intermetallic Au3Zn (space group Pm-3m, cubic), on the lattice of Au3Cd by optB88-vdW => lowest Γ-point phonon frequency excluding acoustic modes (imaginary reported as negative) 51.48 cm^-1
Mg3BiH3 (magnesium bismuth hydride) (space group Pm-3m, cubic) by PET-MAD-S 1.6 (machine-learned potential) => lowest Γ-point phonon frequency excluding acoustic modes (imaginary reported as negative) -502.1 cm^-1